Simulation summary

At the HSE06 on r2SCAN+rVV10 geometries level, B3-type ZnO with cation-site occupancies of 8.33% Na and 8.33% Ga (stress-free, one quasi-random Zn40Na4Ga4O48 cell) (remark: not checked against measurements) shows a valence band offset relative to the wurtzite phase (anion-aligned) of 0.04 eV and a conduction-band offset relative to the wurtzite phase, aligned at the anions of -0.07 eV.
According to HSE06 on r2SCAN+rVV10 geometries, zb-Zn$_{0.67}$Mg$_{0.33}$O:Ca with Ca on 4.17% of cation sites (stress-free, one quasi-random Zn30Mg16Ca2O48 cell) (remark: not checked against measurements) has a valence band offset relative to the wurtzite phase (anion-aligned) of 0.01 eV and a conduction-band offset relative to the wurtzite phase, aligned at the anions of -0.11 eV.
According to HSE06 on r2SCAN+rVV10 geometries, ZnO, layered hexagonal, buckling suppressed by constraint, Hf dopant on 2.08% and compensating V$_{cation}$ on 2.08% of cation sites (stress-free, one quasi-random Zn46HfO48 cell) (remark: not checked against measurements) has a valence band offset relative to the wurtzite phase (anion-aligned) of -0.47 eV and a conduction-band offset relative to the wurtzite phase, aligned at the anions of 0.04 eV.